- bilayer of H-MoSTe (S-Mo-Te from the bottom) on H-MoSTe (Te-Mo-S from the bottom) in AbA BcB stacking, sites labeled bottom to top, uppercase for anions and lowercase for cations: r2SCAN+rVV10 (remark: not checked against measurements) calculated band gap 0.3 eV
- reaction (EtCp)* → CH3CH2CCHCHCHCH* on Co/Si-terminated CoSi2(110): optB88-vdW//rev-vdW-DF2 (remark: the same calculation in rev-vdW-DF2 missed its lab check) activation barrier from the adsorbed reactant 0.91 eV
- amorphous oxide of In and Zn in the atomic ratio 1:5, O atom (bonded to 2 In and 2 Zn; 3.66 Å from the defect) at an O vacancy (charge +2; the missing O was bonded to 1 In and 3 Zn; nearest metals Zn at 2.2 Å, In at 2.3 Å, Zn at 2.3 Å, Zn at 2.5 Å and Zn at 3.3 Å): r²SCAN (remark: such values missed their lab check; a learned potential made the glass) quadrupole coupling C_Q of ¹⁷O 2.89 MHz, field-gradient asymmetry η 0.36
- Se-substituted cubic BN (F-43m) ([Se] = 1.3×10²¹ cm⁻³, 1.56% of N sites), periodic charge-neutral doping, pristine r2SCAN lattice constants: r²SCAN (remark: not checked against measurements) change from spin-orbit coupling in the Fermi level's depth in the band (undoped host with as many electrons in rigid bands) 0.000 eV